r2SCAN+rVV10 predicts that Co replacing S (site 3 of 8) in AsS2 (space group P21, no. 4) (site fraction 1/16) has a substitution energy of 1.5 eV.

OFR2 gives Ga replacing Al (site 2 of 4) in Hf3NbAl8 (space group Cm, no. 8) (site fraction 1/24) (remark: doubtful: it includes the strain energy of another functional's geometry) a substitution energy of 0.0 eV.

DFT-HSE06 predicts that Br replacing S (site 3 of 3) in CdHg2S3 (space group Cc, no. 9) (site fraction 1/18) (remark: doubtful: it includes the strain energy of another functional's geometry) has a substitution energy of 0.2 eV.

DFT-PBEsol predicts that Nb replacing Ti (site 1 of 2) in Ti3Sn (space group I4/mmm, no. 139) (site fraction 1/27) has a substitution energy of 0.5 eV.

SG4 predicts that Ga replacing Zn (4-fold site) in SrAu2Zn2 (space group Cmme, no. 67) (site fraction 1/12) has a substitution energy of -0.3 eV.

MACE-MPA-0 (machine-learned potential) predicts that Cd replacing In in In2GaAl4P7 (space group Imm2, no. 44) (site fraction 1/4) has a substitution energy of 0.3 eV.

optB88-vdW predicts that Sb substituting for Sn (site 1 of 2) in MoReSn2S8 (space group P1) (1 in 6) (remark: doubtful: it includes the strain energy of another functional's geometry) has a substitution energy of 0.6 eV.

DFT-HSE06 predicts that Pd replacing Pt in LiLaPtSn (space group F-43m, no. 216) (site fraction 1/8) has a substitution energy of 0.3 eV.

r2SCAN+rVV10 predicts that Ga replacing Au (site 1 of 3) in Mg4YAu5 (space group P4/mmm, no. 123) (site fraction 1/20) has a substitution energy of 0.8 eV.

vdW-DF-cx gives Si replacing Ga (site 1 of 4) in Ga4AlP3As2 (space group R3m, no. 160) (site fraction 1/16) (remark: doubtful: it includes the strain energy of another functional's geometry) a substitution energy of 1.4 eV.

r2SCAN+D3(BJ)+SOC predicts that Pt replacing Au (3-fold site) in Sr3Au4Al2 (space group C2/m, no. 12) (site fraction 1/12) (remark: doubtful: it includes the strain energy of another functional's geometry) has a substitution energy of -0.5 eV.

DFT-r2SCAN gives N replacing O (next to 3 Ir) in TiIr3O8 (space group R-3, no. 148) (site fraction 1/16) a substitution energy of 1.9 eV.

r2SCAN+SOC gives Sb replacing Si (8-fold site) in Sc2Pt4AlSi3 (space group P-4m2, no. 115) (site fraction 1/12) a substitution energy of 1.1 eV.

DFT-HSE06 gives Li replacing Ag (12-fold site) in YAg8Al4 (space group C2/m, no. 12) (site fraction 1/16) a substitution energy of -0.2 eV.

DFT-HSE06 gives Ti replacing Zr in MnFeZrSi2 (space group I-4m2, no. 119) (site fraction 1/5) (remark: doubtful: it includes the strain energy of another functional's geometry) a substitution energy of 1.2 eV.

DFT-r2SCAN gives Si substituting for As in SrAsH (space group P21/m) (1 in 16) a substitution energy of 2.4 eV.

r2SCAN+rVV10 gives As replacing Ge (next to 2 Ge and 2 Si) in GeSi2 (space group Fmmm, no. 69) (site fraction 1/12) a substitution energy of 0.3 eV.

DFT-r2SCAN gives Cl replacing O in CaOF (space group C2/m, no. 12) (site fraction 1/8) a substitution energy of 1.7 eV.

r2SCAN+D4 gives As replacing Se in a sheet of Th2S2SeH2 (site fraction 1/4) a substitution energy of 2.8 eV.

DFT-PBEsol predicts that Se replacing Ge in Bi2Ge3O9 (space group P63/m, no. 176) (site fraction 1/6) has a substitution energy of 3.6 eV.

r2SCAN+SOC predicts that Pb replacing Sn in Ta6CoSn2 (space group P31m, no. 157) (site fraction 1/6) (remark: doubtful: it includes the strain energy of another functional's geometry) has a substitution energy of 1.1 eV.

DFT-PBEsol gives Ni replacing Pt in MoPt4 (space group C2/m, no. 12) (site fraction 1/24) a substitution energy of 0.2 eV.

r2SCAN+SOC gives Al replacing Si in AuAg2SiSe4 (space group I-42m, no. 121) (site fraction 1/4) (remark: doubtful: it includes the strain energy of another functional's geometry) a substitution energy of -0.7 eV.

DFT-r2SCAN predicts that Pt replacing Ru in BaRuIn3 (space group R-3m, no. 166) (site fraction 1/7) has a substitution energy of -0.7 eV.